Calculated properties

[GGA-PBEsol] Al1 Cr5 Ti6 [Immm]: volume = 13.9 Å3/atom
[MS-B86bl] La3Ru2Pb3 [C2/m]: density of states within about 0.2 eV of the Fermi energy = 0.591 states/eV per atom
[r2SCAN+rVV10] C8H20AsLiO4 [C2/c], under 12 GPa: highest spin moment of any atom = 0.759 μB
[GGA-PBEsol] Mo1 Ru12 [Im-3], biaxially strained by -0.75% in the (001) plane: volume = 13.8 Å3/atom
[GGA-PBEsol] Ga3Sn2 [R-3m] (remark: without LO-TO splitting): highest-frequency Γ mode without LO–TO splitting = 170 cm^-1
[AM05] As4 B2 In3 Sb1 [Imm2], -3.6% uniaxial strain parallel to [100]: density of states within about 0.2 eV of the Fermi energy = 0.131 states/eV per atom
[mBEEF] Mg1 Sb1 Sr1 [I4/mmm] (remark: doubtful: it includes the strain energy of another functional's geometry): heat of formation = -0.78 eV/atom
[r²SCAN] CsCl-type AgLi, at the lattice parameters of AgZn: density of states within about 0.2 eV of the Fermi energy = 0.284 states/eV per atom, mean carrier speed at the Fermi energy = 10.61 10⁵ m/s